| compound | functional | shortest bond from adsorbate Al to surface W [Å] | shortest bond from adsorbate O to surface W [Å] | Al-O bond length within the adsorbate [Å] |
|---|---|---|---|---|
| AlO_ads on tungsten (110) | rev-vdW-DF2 | 2.66 | 2.11 | 1.97 |